First-principles data

PBEsol+DMFT predicts that VSn₂TaTe₇Se (No. 6) (under 4 GPa pressure) has a calculated E_gap of 0.00 eV.
HSE gives BaLuP₂O₈ (No. 164) (ε_biax = +2% in the (0001) plane) a calculated E_gap of 0.00 eV.
AK13 predicts that Cd₅Pb₂S₆Se (No. 160) has a calculated E_gap of 2.20 eV.
GGA-PBEsol gives the lead mercury telluride Pb₄HgTe₅ (No. 139) (ε_biax = -2% in the (001) plane) a calculated E_gap of 0.00 eV.